Simulation summary

r2SCAN gives Y31ZrAg32 (space group Im-3m) a magnetic moment of 0.00 μB/atom. r2SCAN predicts that Zr4Si3Sb5 (space group P-4m2) has a magnetic moment of 0.00 μB/atom.